According to PBE, trigonal Ta4WHfC6 (P3m1, No. 156) has an E_f of -0.6 eV atom⁻¹. At the PBE level, orthorhombic ordered AlP0.75As0.25 (Amm2, No. 38) (on the lattice of Al4P3Sb) shows a harmonic average of the effective mass of holes over crystal directions of 0.285 m0. According to GLLB-SC, trigonal MgCdZn2S4 (P3m1, No. 156) has an electron effective mass of 0.22 m0. According to PBE, tetragonal Na2SrTa2Te7 (I4/mmm, No. 139) has a density of electronic states g(E) within roughly 0.4 eV on either side of the Fermi level of 0.525 states/eV per atom.